DFT results

Compound	Symmetry	Theory	Result
Ba3WO6	P-1	r²SCAN	elastic constant (C24) -5.7 GPa; elastic constant (C25) -7.6 GPa; elastic constant (C26) 12.5 GPa; elastic constant (C34) -3.7 GPa; elastic constant (C35) 5.1 GPa; elastic constant (C36) 10.4 GPa
orthorhombic La3VO6	Cmc2_1	r2SCAN+U	elastic constant (C44) 40.4 GPa; elastic constant (C55) 37.2 GPa; elastic constant (C66) 34.7 GPa
Mg5Ag2	Ibam	r²SCAN	elastic constant (C44) 2.8 GPa; elastic constant (C55) 17.6 GPa; elastic constant (C66) 36.8 GPa
triclinic Cu2WO4	P-1	r²SCAN	elastic constant (C24) -14.5 GPa; elastic constant (C25) -15.0 GPa; elastic constant (C26) -12.9 GPa; elastic constant (C34) -12.2 GPa; elastic constant (C35) 1.2 GPa; elastic constant (C36) -5.4 GPa
Ir2Cu3Zn3	Pmmm	r²SCAN	elastic constant (C44) 127 GPa; elastic constant (C55) 132 GPa; elastic constant (C66) 9.7 GPa
tetragonal Mo3P (trimolybdenum phosphide)	I-42m	r²SCAN	elastic constant (C11) 395 GPa; elastic constant (C12) 217 GPa; elastic constant (C13) 192 GPa; elastic constant (C33) 437 GPa; elastic constant (C44) 98.1 GPa; elastic constant (C66) 136 GPa
MgPtAgZn	F-43m	r²SCAN	elastic constant (C11) 134 GPa; elastic constant (C12) 117 GPa; elastic constant (C44) 70.0 GPa
Ca2Rh2Al	C2/c	r²SCAN	elastic constant (C44) 32.9 GPa; elastic constant (C55) 36.9 GPa; elastic constant (C66) 36.9 GPa; elastic constant (C15) -16.9 GPa; elastic constant (C25) 0.4 GPa; elastic constant (C35) -2.4 GPa
Y4CuAl12	Im-3m	r²SCAN	elastic constant (C11) 166 GPa; elastic constant (C12) 42.1 GPa; elastic constant (C44) 61.1 GPa
CaGa2Te4	Cccm	r2SCAN+rVV10	elastic constant (C11) 79.3 GPa; elastic constant (C12) 16.8 GPa; elastic constant (C13) 15.0 GPa; elastic constant (C22) 55.3 GPa; elastic constant (C23) 13.5 GPa; elastic constant (C33) 58.5 GPa
orthorhombic Sc3InO	Cmcm	r²SCAN	elastic constant (C44) 82.8 GPa; elastic constant (C55) 71.7 GPa; elastic constant (C66) 67.3 GPa
monoclinic La2AlCrS6	P2_1/c	r²SCAN	elastic constant (C44) 56.9 GPa; elastic constant (C55) 43.1 GPa; elastic constant (C66) 39.3 GPa; elastic constant (C15) -3.5 GPa; elastic constant (C25) -2.2 GPa; elastic constant (C35) 5.7 GPa
tetragonal FePt5P	P4/mmm	r²SCAN	elastic constant (C11) 325 GPa; elastic constant (C12) 219 GPa; elastic constant (C13) 181 GPa; elastic constant (C33) 354 GPa; elastic constant (C44) 71.5 GPa; elastic constant (C66) 139 GPa
triclinic CoSb2F12 (cobalt(II) hexafluoroantimonate)	P-1	r2SCAN+U+rVV10	elastic constant (C11) 47.9 GPa; elastic constant (C12) 16.1 GPa; elastic constant (C13) 14.9 GPa; elastic constant (C22) 70.9 GPa; elastic constant (C23) 20.7 GPa; elastic constant (C33) 43.8 GPa
Ca2AgGaF8	Cmmm	r²SCAN	elastic constant (C44) 13.7 GPa; elastic constant (C55) 9.5 GPa; elastic constant (C66) 8.1 GPa
orthorhombic Y5In	Cmmm	r²SCAN	elastic constant (C11) 65.0 GPa; elastic constant (C12) 34.1 GPa; elastic constant (C13) 33.0 GPa; elastic constant (C22) 75.4 GPa; elastic constant (C23) 31.9 GPa; elastic constant (C33) 68.0 GPa